First-principles data

When interstitial O at the Σ3 (111)[1-10] symmetric tilt grain boundary in CsCl-type RuAl (1.62 solute atoms per nm²) is calculated with RPBE (remark: not checked against measurements), the segregation energy from the same sort of site in bulk RuAl (negative if bound) (most stable site) is -0.84 eV.